Calculated properties

We ran GGA-PBEsol on a (010)-oriented surface of PdGa₃Sn (space group P2₁/m) (film 5.8 angstroms in thickness) and found that its calculated band gap Eg is 0.00 eV.
When K₂MgSnS₄ (space group I-42m) is calculated with GAM, the C33 is 86.81 GPa, the C44 is 9.25 GPa, the frequency of the highest optical mode at Γ in the computed cell is 359.0 cm^-1, the Poisson's ratio (Voigt–Reuss–Hill average) is 0.261, the aggregate compressional wave velocity VP is 3.890 km s⁻¹ and the transverse wave speed cT in a polycrystalline solid is 2.212 km s⁻¹.
When a (11-20)-oriented surface of FePd₃ (space group R-3m) (film 8.2 angstroms in thickness) is calculated with SevenNet-l3i5 (machine-learned potential), the surface energy γ is 1.21 J m⁻².
We ran HSE on a (110)-oriented surface of Zr₅MoRh₄ (space group P4/mmm) (film 4.7 angstroms in thickness) (remark: doubtful) and found that its density of electronic states g(E) within roughly 0.2 eV on either side of the Fermi level is 0.677 states/eV per atom.
We ran HSE on a (001)-oriented surface of ScCo₄Sn₂Ge₄ (space group I-42m) (film 8.3 angstroms in thickness) and found that its density of electronic states g(E) within roughly 0.2 eV on either side of the Fermi level is 0.236 states/eV per atom.
We ran r²SCAN on AgAu₅In₂ (space group C2) and found that its density is 14.90 g/cm^3, its mean nearest-neighbor separation is 2.888 Å, its lattice constant a is 6.031 Å, its unit cell dimension b is 16.91 Å, its c is 5.778 Å and its cell angle beta (conventional cell) is 91.10 degrees.
We ran r²SCAN on a (111) film of EuPd₃ (thickness ≈ 7 Å, La substituted for the outermost Eu) and found that its density of electronic states g(E) within roughly 0.2 eV on either side of the Fermi level is 0.601 states/eV per atom, its spin polarization P close to the Fermi level is 34.75 % and its highest spin magnetic moment among all atomic sites is 6.528 Bohr magnetons.
We ran GW (G₀W₀@HSE06) on YC₃O₆H₃ (space group R3m) and found that its calculated largest energy gap near the Fermi level is 7.746 eV and its calculated occupied-unoccupied gap is 7.746 eV.
We ran MVS on a (110) film of B₄CO₄ (approximately 12 Å thick, indexed in the unit cell of the ordered structure) and found that its electron affinity is 2.43 eV.
We ran r²SCAN on MgHg₂S₃ (space group Imm2) and found that its lattice constant a is 4.143 Å, its unit cell dimension b is 12.37 Å and its c is 5.811 Å.
When ordered GaTe₀.₃₇₅Se₀.₁₂₅S₀.₅ (space group P1) is calculated with rVV10, the calculated largest energy gap near the Fermi level is 0.418 eV and the calculated occupied-unoccupied gap is 0.418 eV.
When a sheet of IrCo3Te8 (space group C2/m) (1 layer) is calculated with GGA-PBEsol, the work function φ is 4.74 eV.
When the neutral O vacancy (VO) in fluorite plutonia (24-atom supercell) is calculated with GGA-PBEsol (remark: doubtful), the density of electronic states g(E) within roughly 0.4 eV on either side of the Fermi level is 1.272 states/eV per atom and the spin polarization P close to the Fermi level is 100 %.
We ran r²SCAN on Ga2Al5P4As3 (space group R3m) and found that its calculated largest energy gap near the Fermi level is 1.507 eV and its calculated occupied-unoccupied gap is 1.507 eV.
When a neutral Si vacancy in Lu2Si2O7 (space group P21/c) (44-atom cell, from the pure elements) is calculated with r²SCAN, the energy of formation is 15.69 eV.
When BaInTeO₆ (space group P312) is calculated with GGA-PBEsol, the lattice constant a is 5.472 Å and the c is 5.604 Å.
We ran GGA-PBEsol on the neutral Cs self-interstitial (Csᵢ) in Cs₂PdCuCl₆ (space group I4/mmm) (supercell size: 30 atoms, reference: pure elements) and found that its energy of formation is 1.04 eV.
We ran HSEsol on a (010)-oriented surface of NaPSe₃ (space group C2/m) (film 7.7 angstroms in thickness) and found that its calculated band gap Eg is 2.03 eV.
We ran r²SCAN on a P atom occupying a S lattice site (PS) (site 5 of 5) in Sr₂B₂S₅ (space group P1) (1/20 substitution) and found that its substitution energy E_sub is 2.77 eV.
We ran HSE on Sc4B7C (space group P6/mmm) (far pair) (remark: doubtful: it includes the strain energy of another functional's geometry) and found that its E(pair) − E(isolated defects) is -0.083 eV.
When CsRbHOCl (space group Cm) is calculated with GGA-PBEsol, the lowest zone-center optical phonon frequency (negative if imaginary) is 37.39 cm^-1.
We ran r²SCAN on CaPd₆Bi (space group P4/mmm) and found that its lattice constant a is 4.102 Å and its c is 8.146 Å.
When a Cd atom occupying an As lattice site (CdAs) in famatinite-type Cu₃AsSe₄ (1/4 substitution) is calculated with AM05 (remark: doubtful: it includes the strain energy of another functional's geometry), the substitution energy E_sub is -0.52 eV.
We ran MACE-MPA-0 (machine-learned potential) on Ta5RhPt4 (space group P4/mmm) and found that its volume is 16.3 A^3/atom.